Simulation summary

formula	system	method	remark	result
gas-phase formation of SiH3SiH2Cl and HCl from SiH2Cl2 and SiH4 by silylation	-	transition-state theory with Eckart tunneling on CCSD(T)//ωB97X-D3(BJ)	not checked against measurements	log10(k∞/cm³ molecule⁻¹ s⁻¹) at 100 °C -47.1; log10(k∞/cm³ molecule⁻¹ s⁻¹) at 200 °C -39.8; log10(k∞/cm³ molecule⁻¹ s⁻¹) at 300 °C -35.0; log10(k∞/cm³ molecule⁻¹ s⁻¹) at 400 °C -31.5
bimolecular oxidative-addition reaction between RhCl(PF3)(g) and H2O(g) producing RhH(OH)Cl(PF3)(g)	-	transition-state theory with Eckart tunneling on CCSD(T)//ωB97X-D3(BJ)	the same calculation in ωB97M-V missed its lab check on rates; needs a change of spin, so may be far slower; may be far slower at low pressure; its basis overbinds saddles with such heavy atoms, so the barrier is probably too low	log10 of the HPL rate coefficient (cm³ molecule⁻¹ s⁻¹) on the singlet PES at 100 °C -14.2; log10 of the HPL rate coefficient (cm³ molecule⁻¹ s⁻¹) on the singlet PES at 200 °C -14.1; log10 of the HPL rate coefficient (cm³ molecule⁻¹ s⁻¹) on the singlet PES at 300 °C -14.0; log10 of the HPL rate coefficient (cm³ molecule⁻¹ s⁻¹) on the singlet PES at 400 °C -13.9
the gas-phase ligand exchange Ni(CH2CHCH2)2 + Zn(C2H5)2 → Ni(CH2CHCH2)(C2H5) + Zn(CH2CHCH2)(C2H5)	-	transition-state theory with Eckart tunneling on r2SCAN-D4//ωB97X-D3(BJ)	not checked against measurements	log10(k∞/cm³ molecule⁻¹ s⁻¹) at 100 °C -21.6; log10(k∞/cm³ molecule⁻¹ s⁻¹) at 200 °C -18.8; log10(k∞/cm³ molecule⁻¹ s⁻¹) at 300 °C -16.9; log10(k∞/cm³ molecule⁻¹ s⁻¹) at 400 °C -15.8
gas-phase reaction H2O + cyclo[OSiH2OSiH2] → HOSiH2OSiH2OH	second reactant: a molecular model of a siloxane ring of two Si; surface modeled: silica	transition-state theory with Eckart tunneling on PW6B95-D3(BJ)//ωB97X-D3(BJ)	not checked against measurements	log10(k∞/cm³ molecule⁻¹ s⁻¹) at 100 °C -19.7; log10(k∞/cm³ molecule⁻¹ s⁻¹) at 200 °C -18.3; log10(k∞/cm³ molecule⁻¹ s⁻¹) at 300 °C -17.3; log10(k∞/cm³ molecule⁻¹ s⁻¹) at 400 °C -16.6
gas-phase abstraction Rh(Me-amd)(CO)2 + OH → Rh(CH3NC(CH2)NCH3)(CO)2 + H2O	Me-amd: N,N'-dimethylacetamidinate	transition-state theory with Eckart tunneling on r2SCAN-D4//ωB97X-D3(BJ)	not checked against measurements; overstated, as the saddle lies below the reactants	log10(k∞/cm³ molecule⁻¹ s⁻¹) at 100 °C -9.3; log10(k∞/cm³ molecule⁻¹ s⁻¹) at 200 °C -9.8; log10(k∞/cm³ molecule⁻¹ s⁻¹) at 300 °C -10.5; log10(k∞/cm³ molecule⁻¹ s⁻¹) at 400 °C -11.0
the gas-phase abstraction Cu(iPr-amd) + H → Cu(CH3CH(CH3)NC(CH3)NC(CH3)CH3) + H2	iPr-amd: N,N'-diisopropylacetamidinate	transition-state theory with Eckart tunneling on PBE0-D3(BJ)//ωB97X-D3(BJ)	not checked against measurements; in ωB97M-V at 300 °C it's limited by collisions, so only an upper bound; overstated, as the saddle lies below the reactants	log10(k∞/cm³ molecule⁻¹ s⁻¹) at 100 °C -8.7; log10(k∞/cm³ molecule⁻¹ s⁻¹) at 200 °C -8.6; log10(k∞/cm³ molecule⁻¹ s⁻¹) at 300 °C -8.6; log10(k∞/cm³ molecule⁻¹ s⁻¹) at 400 °C -8.5
gas-phase reaction Si(CH3)3(OCH3) + HOSiH2OSiH2OH → Si(CH3)3(OSiH2OSiH2OH) + CH3OH	path: proton relay through the neighboring OH; second reactant: a molecular model of a pair of neighbouring silanols; surface modeled: silica	transition-state theory with Eckart tunneling on ωB97M-V//ωB97X-D3(BJ)	not checked against measurements; the direct proton transfer may be lower	log10(k∞/cm³ molecule⁻¹ s⁻¹) at 100 °C -33.8; log10(k∞/cm³ molecule⁻¹ s⁻¹) at 200 °C -30.5; log10(k∞/cm³ molecule⁻¹ s⁻¹) at 300 °C -28.2; log10(k∞/cm³ molecule⁻¹ s⁻¹) at 400 °C -26.6
vapor-phase conversion of BCl3 and SiCl3 into BCl2 and SiCl4 by an abstraction mechanism	-	transition-state theory with Eckart tunneling on PBE0-D3(BJ)//ωB97X-D3(BJ)	-	log10(k∞/cm³ molecule⁻¹ s⁻¹) at 100 °C -22.3; log10(k∞/cm³ molecule⁻¹ s⁻¹) at 200 °C -20.7; log10(k∞/cm³ molecule⁻¹ s⁻¹) at 300 °C -19.6; log10(k∞/cm³ molecule⁻¹ s⁻¹) at 400 °C -18.8
SiH2Cl2 + H2O2 → SiH2ClOOH + HCl (gas-phase protonolysis)	-	transition-state theory with Eckart tunneling on PBE0-D3(BJ)//ωB97X-D3(BJ)	the same calculation in ωB97M-V missed its lab check on rates; part of the path wasn't followed, so the barrier may be higher	log10(k∞/cm³ molecule⁻¹ s⁻¹) at 100 °C -22.9; log10(k∞/cm³ molecule⁻¹ s⁻¹) at 200 °C -21.1; log10(k∞/cm³ molecule⁻¹ s⁻¹) at 300 °C -19.8; log10(k∞/cm³ molecule⁻¹ s⁻¹) at 400 °C -18.9
gas-phase protolysis Ir(C2H4)2Cp + HI → Ir(C2H4)2I + CpH	-	transition-state theory with Eckart tunneling on PW6B95-D3(BJ)//ωB97X-D3(BJ)	the same calculation in ωB97M-V missed its lab check on rates	log10(k∞/cm³ molecule⁻¹ s⁻¹) at 100 °C -27.5; log10(k∞/cm³ molecule⁻¹ s⁻¹) at 200 °C -24.6; log10(k∞/cm³ molecule⁻¹ s⁻¹) at 300 °C -22.8; log10(k∞/cm³ molecule⁻¹ s⁻¹) at 400 °C -21.4
gas-phase silylation Nb((CH3)3CN)(N(CH3)2)3 + Si2H6 → Nb((CH3)3CN)(N(CH3)2)2(SiH3) + SiH3N(CH3)2	-	transition-state theory with Eckart tunneling on PW6B95-D3(BJ)//ωB97X-D3(BJ)	not checked against measurements	log10(k∞/cm³ molecule⁻¹ s⁻¹) at 100 °C -21.7; log10(k∞/cm³ molecule⁻¹ s⁻¹) at 200 °C -20.5; log10(k∞/cm³ molecule⁻¹ s⁻¹) at 300 °C -19.7; log10(k∞/cm³ molecule⁻¹ s⁻¹) at 400 °C -19.0
gas-phase addition pathway from WO2Cl2 + Si2H6 to W(SiH3O)2Cl2	-	transition-state theory with Eckart tunneling on ωB97M-V//ωB97X-D3(BJ)	not checked against measurements; spin-contaminated; needs a change of spin, so may be far slower; may be far slower at low pressure; a path in another spin may be far faster; strong spin-orbit coupling is left out	log10 of the HPL rate coefficient (cm³ molecule⁻¹ s⁻¹) on the singlet PES at 100 °C -43.3; log10 of the HPL rate coefficient (cm³ molecule⁻¹ s⁻¹) on the singlet PES at 200 °C -37.2; log10 of the HPL rate coefficient (cm³ molecule⁻¹ s⁻¹) on the singlet PES at 300 °C -33.3; log10 of the HPL rate coefficient (cm³ molecule⁻¹ s⁻¹) on the singlet PES at 400 °C -30.5
gas-phase reaction H2O + SiH(NH2)3 → H2 + Si(OH)(NH2)3	second reactant: a molecular model of a hydride on nitride; surface modeled: silicon nitride	transition-state theory with Eckart tunneling on CCSD(T)//ωB97X-D3(BJ)	not checked against measurements	log10(k∞/cm³ molecule⁻¹ s⁻¹) at 100 °C -32.1; log10(k∞/cm³ molecule⁻¹ s⁻¹) at 200 °C -28.3; log10(k∞/cm³ molecule⁻¹ s⁻¹) at 300 °C -25.8; log10(k∞/cm³ molecule⁻¹ s⁻¹) at 400 °C -24.0
vapor-phase conversion of InCl3 and CH3 into InCl2 and CH3Cl by an abstraction mechanism	-	transition-state theory with Eckart tunneling on CCSD(T)//ωB97X-D3(BJ)	this method's rates of abstraction were about tenfold off measurements; its basis overbinds saddles with such heavy atoms, so the barrier is probably too low	log10(k∞/cm³ molecule⁻¹ s⁻¹) at 100 °C -20.5; log10(k∞/cm³ molecule⁻¹ s⁻¹) at 200 °C -18.7; log10(k∞/cm³ molecule⁻¹ s⁻¹) at 300 °C -17.4; log10(k∞/cm³ molecule⁻¹ s⁻¹) at 400 °C -16.5
the gas-phase reaction Mo(CO)5 + C6H5OH → MoH(OC6H5)(CO)5	second reactant: a molecular model of a phenolic hydroxyl; surface modeled: an oxidised carbon mask, or a resist	transition-state theory with Eckart tunneling on PBE0-D3(BJ)//ωB97X-D3(BJ)	not checked against measurements	log10(k∞/cm³ molecule⁻¹ s⁻¹) at 100 °C -27.4; log10(k∞/cm³ molecule⁻¹ s⁻¹) at 200 °C -24.8; log10(k∞/cm³ molecule⁻¹ s⁻¹) at 300 °C -23.1; log10(k∞/cm³ molecule⁻¹ s⁻¹) at 400 °C -21.9
gas-phase ligand-exchange reaction ZrCl4 + SiH(CH3)3 → ZrHCl3 + SiCl(CH3)3	-	transition-state theory with Eckart tunneling on PW6B95-D3(BJ)//ωB97X-D3(BJ)	not checked against measurements	log10(k∞/cm³ molecule⁻¹ s⁻¹) at 100 °C -26.8; log10(k∞/cm³ molecule⁻¹ s⁻¹) at 200 °C -24.2; log10(k∞/cm³ molecule⁻¹ s⁻¹) at 300 °C -22.5; log10(k∞/cm³ molecule⁻¹ s⁻¹) at 400 °C -21.3
gas-phase abstraction Ir(EtCp)(cod) + H → Ir(cyclo[C(CHCH3)CHCHCHCH])(cod) + H2	cod: 1,5-cyclooctadiene	transition-state theory with Eckart tunneling on ωB97M-V//ωB97X-D3(BJ)	not checked against measurements	log10(k∞/cm³ molecule⁻¹ s⁻¹) at 100 °C -13.3; log10(k∞/cm³ molecule⁻¹ s⁻¹) at 200 °C -12.8; log10(k∞/cm³ molecule⁻¹ s⁻¹) at 300 °C -12.4; log10(k∞/cm³ molecule⁻¹ s⁻¹) at 400 °C -12.1
gas-phase ligand-exchange reaction MoOF4 + Si2H6 → MoH(O)F3 + SiH3SiH2F	-	transition-state theory with Eckart tunneling on PW6B95-D3(BJ)//ωB97X-D3(BJ) (ωB97X-V for some structures)	not checked against measurements	log10(k∞/cm³ molecule⁻¹ s⁻¹) at 100 °C -24.5; log10(k∞/cm³ molecule⁻¹ s⁻¹) at 200 °C -22.3; log10(k∞/cm³ molecule⁻¹ s⁻¹) at 300 °C -20.8; log10(k∞/cm³ molecule⁻¹ s⁻¹) at 400 °C -19.8
gas-phase insertion reaction of SiH2 with SiH4 giving Si2H6	-	transition-state theory with Eckart tunneling on PW6B95-D3(BJ)//ωB97X-D3(BJ)	the same calculation in ωB97M-V missed its lab check on rates; part of the path wasn't followed, so the barrier may be higher; overstated, as the saddle lies below the reactants; may be far slower at low pressure	log10(k∞/cm³ molecule⁻¹ s⁻¹) at 100 °C -9.3; log10(k∞/cm³ molecule⁻¹ s⁻¹) at 200 °C -9.2; log10(k∞/cm³ molecule⁻¹ s⁻¹) at 300 °C -9.2; log10(k∞/cm³ molecule⁻¹ s⁻¹) at 400 °C -9.3
gas-phase silylation Si(CH3)3(N(CH3)2) + SiH4 → CH3N(CH3)Si(CH3)2SiH3 + CH4	-	transition-state theory with Eckart tunneling on r2SCAN-D4//ωB97X-D3(BJ)	not checked against measurements	log10(k∞/cm³ molecule⁻¹ s⁻¹) at 100 °C -53.3; log10(k∞/cm³ molecule⁻¹ s⁻¹) at 200 °C -45.0; log10(k∞/cm³ molecule⁻¹ s⁻¹) at 300 °C -39.5; log10(k∞/cm³ molecule⁻¹ s⁻¹) at 400 °C -35.6
gas-phase ligand-exchange reaction AlH(CH3)2 + SiCl4 → AlH(CH3)Cl + SiCl3CH3	-	transition-state theory with Eckart tunneling on ωB97M-V//ωB97X-D3(BJ)	not checked against measurements	log10(k∞/cm³ molecule⁻¹ s⁻¹) at 100 °C -26.8; log10(k∞/cm³ molecule⁻¹ s⁻¹) at 200 °C -24.3; log10(k∞/cm³ molecule⁻¹ s⁻¹) at 300 °C -22.7; log10(k∞/cm³ molecule⁻¹ s⁻¹) at 400 °C -21.5
gas-phase ligand-exchange reaction SiH3N(CH3)2 + AlCl3 → SiH2ClN(CH3)2 + AlHCl2	-	transition-state theory with Eckart tunneling on CCSD(T)//ωB97X-D3(BJ)	not checked against measurements; the pair may be trapped as a complex	log10(k∞/cm³ molecule⁻¹ s⁻¹) at 100 °C -19.4; log10(k∞/cm³ molecule⁻¹ s⁻¹) at 200 °C -18.5; log10(k∞/cm³ molecule⁻¹ s⁻¹) at 300 °C -18.0; log10(k∞/cm³ molecule⁻¹ s⁻¹) at 400 °C -17.6
gas-phase reaction Hf(CH3O)3Cp + cyclo[NHSiH2NHSiH2] → Hf(cyclo[NSiH2NHSiH2])(CH3O)3 + CpH	second reactant: a molecular model of a silazane ring of two Si; surface modeled: silicon nitride	transition-state theory with Eckart tunneling on ωB97M-V//ωB97X-D3(BJ)	not checked against measurements; a structure keeps a stray imaginary mode	log10(k∞/cm³ molecule⁻¹ s⁻¹) at 100 °C -29.2; log10(k∞/cm³ molecule⁻¹ s⁻¹) at 200 °C -26.4; log10(k∞/cm³ molecule⁻¹ s⁻¹) at 300 °C -24.5; log10(k∞/cm³ molecule⁻¹ s⁻¹) at 400 °C -23.1
the gas-phase addition WOF4 + SiH4 → W(SiH3)(OH)F4	-	transition-state theory with Eckart tunneling on ωB97M-V//ωB97X-D3(BJ)	not checked against measurements; may be far slower at low pressure	log10(k∞/cm³ molecule⁻¹ s⁻¹) at 100 °C -42.1; log10(k∞/cm³ molecule⁻¹ s⁻¹) at 200 °C -36.0; log10(k∞/cm³ molecule⁻¹ s⁻¹) at 300 °C -32.0; log10(k∞/cm³ molecule⁻¹ s⁻¹) at 400 °C -29.0
gas-phase ligand-exchange reaction TiBr4 + Al(C2H5)3 → Ti(C2H5)Br3 + Al(C2H5)2Br	-	transition-state theory with Eckart tunneling on r2SCAN-D4//ωB97X-D3(BJ)	not checked against measurements; overstated, as the saddle lies below the reactants	log10(k∞/cm³ molecule⁻¹ s⁻¹) at 100 °C -15.3; log10(k∞/cm³ molecule⁻¹ s⁻¹) at 200 °C -15.3; log10(k∞/cm³ molecule⁻¹ s⁻¹) at 300 °C -15.3; log10(k∞/cm³ molecule⁻¹ s⁻¹) at 400 °C -15.3
the gas-phase abstraction WCl5 + CH3 → WCl4 + CH3Cl	-	transition-state theory with Eckart tunneling on PW6B95-D3(BJ)//ωB97X-D3(BJ)	not checked against measurements; strong spin-orbit coupling is left out	log10(k∞/cm³ molecule⁻¹ s⁻¹) at 100 °C -12.0; log10(k∞/cm³ molecule⁻¹ s⁻¹) at 200 °C -12.0; log10(k∞/cm³ molecule⁻¹ s⁻¹) at 300 °C -12.0; log10(k∞/cm³ molecule⁻¹ s⁻¹) at 400 °C -11.9
gas-phase ligand-exchange reaction TiF4 + Si2H6 → TiHF3 + SiH3SiH2F	-	transition-state theory with Eckart tunneling on r2SCAN-D4//ωB97X-D3(BJ)	not checked against measurements	log10(k∞/cm³ molecule⁻¹ s⁻¹) at 100 °C -28.4; log10(k∞/cm³ molecule⁻¹ s⁻¹) at 200 °C -25.3; log10(k∞/cm³ molecule⁻¹ s⁻¹) at 300 °C -23.2; log10(k∞/cm³ molecule⁻¹ s⁻¹) at 400 °C -21.7
the gas-phase oxidative addition Ru(tmm)(CO)2 + Si2H6 → Ru(SiH3)2(tmm)(CO)2	tmm: trimethylenemethane	transition-state theory with Eckart tunneling on r2SCAN-D4//ωB97X-D3(BJ)	the same calculation in ωB97M-V missed its lab check on rates; overstated, as the saddle lies below the reactants; may be far slower at low pressure	log10(k∞/cm³ molecule⁻¹ s⁻¹) at 100 °C -11.9; log10(k∞/cm³ molecule⁻¹ s⁻¹) at 200 °C -12.5; log10(k∞/cm³ molecule⁻¹ s⁻¹) at 300 °C -12.9; log10(k∞/cm³ molecule⁻¹ s⁻¹) at 400 °C -13.1
gas-phase reaction Si(CH3)3(NHSi(CH3)3) + HOSiH2OSiH2OH → Si(CH3)3(OSiH2OSiH2OH) + Si(CH3)3(NH2)	path: proton relay through the neighboring OH; second reactant: a molecular model of a pair of neighbouring silanols; surface modeled: silica	transition-state theory with Eckart tunneling on PBE0-D3(BJ)//ωB97X-D3(BJ)	not checked against measurements; the direct proton transfer may be lower; part of the path wasn't followed, so the barrier may be higher	log10(k∞/cm³ molecule⁻¹ s⁻¹) at 100 °C -25.9; log10(k∞/cm³ molecule⁻¹ s⁻¹) at 200 °C -24.3; log10(k∞/cm³ molecule⁻¹ s⁻¹) at 300 °C -23.3; log10(k∞/cm³ molecule⁻¹ s⁻¹) at 400 °C -22.5
gas-phase ligand exchange Ti(N(CH3)2)4 + BH3 → TiH(N(CH3)2)3 + BH2N(CH3)2	-	transition-state theory with Eckart tunneling on PW6B95-D3(BJ)//ωB97X-D3(BJ)	not checked against measurements; in ωB97M-V at 300 °C it's limited by collisions, so only an upper bound; overstated, as the saddle lies below the reactants	log10(k∞/cm³ molecule⁻¹ s⁻¹) at 100 °C -9.2; log10(k∞/cm³ molecule⁻¹ s⁻¹) at 200 °C -9.2; log10(k∞/cm³ molecule⁻¹ s⁻¹) at 300 °C -9.1; log10(k∞/cm³ molecule⁻¹ s⁻¹) at 400 °C -9.1
gas-phase ligand exchange Ru(EtCp)(dmpd) + Al(CH3)3 → Ru(dmpd)(CH3) + Al(EtCp)(CH3)2	dmpd: 2,4-dimethylpentadienyl	transition-state theory with Eckart tunneling on PBE0-D3(BJ)//ωB97X-D3(BJ)	not checked against measurements; in ωB97M-V at 300 °C it's limited by the products' separation, so only an upper bound	log10(k∞/cm³ molecule⁻¹ s⁻¹) at 100 °C -40.8; log10(k∞/cm³ molecule⁻¹ s⁻¹) at 200 °C -33.8; log10(k∞/cm³ molecule⁻¹ s⁻¹) at 300 °C -29.3; log10(k∞/cm³ molecule⁻¹ s⁻¹) at 400 °C -26.2
gas-phase oxidative addition MoCp(CO)(NO) + CH3CH2I → Mo(C2H5)CpI(CO)(NO)	-	transition-state theory with Eckart tunneling on ωB97M-V//ωB97X-D3(BJ) (ωB97X-V for some structures)	this method missed its lab check on rates; may be far slower at low pressure; backside and radical paths weren't searched	log10(k∞/cm³ molecule⁻¹ s⁻¹) at 100 °C -17.8; log10(k∞/cm³ molecule⁻¹ s⁻¹) at 200 °C -17.4; log10(k∞/cm³ molecule⁻¹ s⁻¹) at 300 °C -17.1; log10(k∞/cm³ molecule⁻¹ s⁻¹) at 400 °C -16.8